* yttrium orthoscandate (YScO<sub>3</sub>) (space group #185): HSE06, on the structure from r2SCAN, of the electrons alone, at long wavelengths birefringence in HSE06 0.046, refractive index in HSE06 1.930